Within r2SCAN+rVV10, the band of the bend of OH bonded to Hf (one mode per cell) at the reacting site before the step O-Hf(C5H5)(NMe2)(OH)* + H2O → O-Hf(C5H5)(OH)2* + HNMe2 (earlier: HfCp(NMe2)3 binds at O-H and loses NMe2 as HNMe2, then H2O replaces the grafted group's NMe2 with OH, releasing HNMe2) on low-cristobalite SiO$_{2}$(101) (single-silanol coverage: 4.9 nm⁻²) (simulation cell of 1.6 nm²) (remark: not checked against measurements; less sure, as it couples to atoms that were held) is found to have an IR intensity per cell from the dynamic dipole normal to the surface of 9.0 km/mol. Within RPBE//rev-vdW-DF2, the reaction NH$_{3}$* + F* → NH$_{2}$* + HF* on Si/Ti-terminated C54-TiSi$_{2}$(131) (axes a < b < c) (remark: not checked against measurements) is found to have a reaction energy at infinite separation of the adsorbed species of 1.66 eV. a shorted capacitor of tetragonal (P4mm) BaTiO3 (001) on SrO-ended SrRuO3(001) and under TiN(001) (17 cation planes thick, ending in TiO2, cubic perovskite SrRuO3 and rock-salt TiN strained to fit the film, abrupt single-domain model, polarized away from the top interface) was studied in PBEsol with a finer k-mesh on r2SCAN+rVV10 geometries (remark: the same calculation in HSE06 missed its lab check; the top electrode is strained by up to 6.1%; sensitive to the k-mesh; sensitive to spin; a band edge is near the Fermi level in r2SCAN+rVV10, so carriers may spill into the film; electrons in the film probably pin an interface's barrier), where its conduction-band offset from the electrode Fermi level (P away from the interface) equals 0.03 eV, its E$_{C}$ − E$_{F}$ at the interface that the polarisation points towards equals 0.04 eV, its p-type Schottky barrier with polarisation pointing away from the interface equals 1.80 eV and its hole Schottky barrier height with polarization pointing toward the interface equals 1.78 eV. Within HSE06 ΔSCF on r2SCAN+rVV10 geometries, a Cl atom (bonded to Zr; 3.9 Å above the adsorbate-free surface's top heavy atom) of intact adsorbed ZrCl4 on bare amorphous Al2O3 (coverage 0.90 per nm²) (remark: its lab check passed, but had no case like this; one small patch, and a learned potential made the glass; at best metastable, as a reacted form is lower) is found to have an E$_{B}$(Cl 2p3/2) (adsorbate-free surface E$_{vac}$ = 0, calibrated to one experimental line) of 204.14 eV.